First-principles data

Crystal	Space group	Case	Functional	Work function [eV]
AgAuTe<sub>4</sub> (silver gold telluride)	No. 13	(0 1 2) facet	r²SCAN+rVV10	4.94
Ti<sub>3</sub>Ge (titanium germanide)	No. 82	(1 0 0) facet	r2SCAN	3.80